Calculated properties

Q: What does r2SCAN on HSE06 geometries give for a tantalum–calcium defect pair (Ta_Zr–Ca_Zr) in monoclinic zirconium(IV) oxide (#14) (charge -2, spin 1/2, about C1 symmetry, nucleus: Zr with 7 O at 2.06 to 2.27 Å, 3.43 Å from the atom with the most spin) (remark: hardly checked against measurements for such a metal; the isotropic part is numerically unsure by about 3 MHz; the isotropic part lacks core polarization; in a test radical the isotropic part was over 25% off the all-electron value)?
A: The isotropic ⁹¹Zr hyperfine coupling a is -8.95 MHz.

Task: estimate the DFT-HSE06 result for an yttrium–aluminum defect pair (Y_Zr–Al_Hf) in hafnium zirconate (#7) (polar orthorhombic phase, Hf and Zr in alternate (001) planes, charge -1, spin 1/2, about C1 symmetry, nucleus: Zr with 7 O at 2.00 to 2.31 Å, 3.2 Å from the atom with the most spin) (remark: this charge is never the stable one; the isotropic part is numerically unsure by about 3 MHz; the isotropic part lacks core polarization).
Answer: isotropic ⁹¹Zr hyperfine coupling a 1.62 MHz